α-In₂Se₃-type Al₂SSe₂ QL, atomic order Se-Al-S-Al-Se (bottom first), relaxed from a polar starting structure with the fourfold-coordinated metal at the bottom and the sixfold-coordinated one on top; r²SCAN+rVV10; lattice constant: 3.700 Å
amorphous SiO₂ with an amorphous Al₂O₃ overlayer, O atom (bonded to 3 Al at 1.74 to 1.95 Å; 2.7 Å from the defect's centre; 3.2 Å into the amorphous Al2O3 from the interface) at an O vacancy with added 2 H (charge 0; 0.8 Å into the amorphous Al2O3 from the interface) in a stack; r²SCAN ΔSCF on HSE06 geometries (remark: atoms' shifts narrowly missed their lab check; one small model of the interface); core-level O 1s binding-energy shift (relative to the same atom without the defect): 0.23 eV
Ga vacancy near the interface between Al₂SiO₅ and GaN(0001), interface 1: Ga-polar GaN(0001) against Al₂SiO₅, site 6.1 Å into GaN with 4 N neighbours; HSE06 (remark: one site in one model; this method missed its lab check); isotropic N-14 hyperfine coupling of the atom with the most spin (charge state -1): 18.9 MHz
hexagonal lanthanum oxide (space group P3̄m1, no. 164), (Hᵢ–Y(La)) defect complex, charge 0, spin 1/2, about Cs symmetry, nucleus: Y with 7 O at 2.24 to 2.74 Å, part of the defect, 4.8 Å from the atom with the most spin; HSE06 (remark: this charge is never the stable one; the isotropic part lacks core polarization); principal ⁸⁹Y hyperfine value (smallest in size): -2.93 MHz; principal ⁸⁹Y hyperfine value (middle in size): -2.94 MHz; principal ⁸⁹Y hyperfine value (largest in size): -4.17 MHz
a-In–Ga–Zn–O with cation ratio In:Ga:Zn = 5:1:6, O atom (bonded to 1 In and 2 Zn at 1.92 to 2.11 Å), quenched structure 6, no defects; r²SCAN with semicore states (remark: such values missed their lab check; a learned potential made the glass); quadrupole coupling C_Q of ¹⁷O: 4.40 MHz
O_i in low-density a-InGaZnO₄ (ρ = 5.53 g/cm³), mean of the values at the individual sites; HISS (remark: a learned potential made the glass; not checked against measurements; it may sooner change its charge at most sites; a lower hop is often missed); lowest single-hop barrier (charge 0, the O-O bond passes to another pair of O): 1.90 eV
single H trapped in an O vacancy in amorphous In₂O₃ (150-atom models), In–H–In bridge in charge state +1, bonds of 1.95 and 1.99 Å, min. H···O separation 2.46 Å; r2SCAN (remark: a learned potential made the glass; this method's wavenumbers just missed their lab check); highest harmonic wavenumber of H: 1305 cm-1; Bader charge of H: -0.49 e
H interstitial in amorphous In-W-Zn-O (In:W:Zn = 3:1:2), mean of the values at the individual sites; HSE06 + transition-state theory with r²SCAN prefactors (remark: a learned potential made the glass; not checked against measurements; in r2SCAN it would probably ionise first at some sites); log10 of the lowest-barrier hop's rate per second (charge -1, H moves among the metals, at 100 °C): 1.1; log10 of the lowest-barrier hop's rate per second (charge -1, H moves among the metals, at 250 °C): 4.5; log10 of the lowest-barrier hop's rate per second (charge -1, H moves among the metals, at 400 °C): 6.4